Computed values

crystal	space group	method	remark	result
TaFeSi2	Immm	r2SCAN	-	V/N 12.9 A^3/atom
TaBSe	R-3m	r²SCAN+rVV10	-	DOS(E_F) 0.16 per eV per atom
FeCo2B	Pnma	r2SCAN	metallic, and in good metals electrons carry most of the heat	ratio of bulk modulus to shear modulus 2.08; speed of sound (longitudinal) 6.90 km s⁻¹; transverse sound velocity 3.74 km s⁻¹; mean sound velocity v_m 4.17 km s⁻¹; Debye temperature T_D 586 K; amorphous limit of the lattice thermal conductivity 1.8 W/mK
K2Mn3O7	P-1	r²SCAN+U shifted to the HSE06 gap	-	principal refractive index at 589 nm (28° from a) 2.01; principal refractive index at 589 nm (axis inclined 5° to c) 2.29; refractive index for 589 nm light polarised at an angle of 64° to the b-axis 2.30